{"compound": "C2H5 adsorbed on Ru(0001) precovered with 1.3 PhEt per nm²", "system": "1.59 nm² cell, PhEt: ethylbenzene", "method": "rev-vdW-DF2", "minimum bond length from adsorbed-species carbon to surface ruthenium [Å]": 2.19, "minimum bond length from adsorbed-species hydrogen to surface ruthenium [Å]": 1.91, "longest C–H bond in the adsorbed species [Å]": 1.17, "intramolecular C–C bond length of the adsorbed species [Å]": 1.54}
{"compound": "CNH2 adsorbed on Al/Ru-terminated RuAl(110)", "method": "rev-vdW-DF2", "minimum bond length from adsorbed-species carbon to surface ruthenium [Å]": 1.97, "minimum bond length from adsorbed-species carbon to surface aluminum [Å]": 2.53, "d(C–N) in the adsorbate [Å]": 1.34, "d(N–H) in the adsorbate [Å]": 1.02}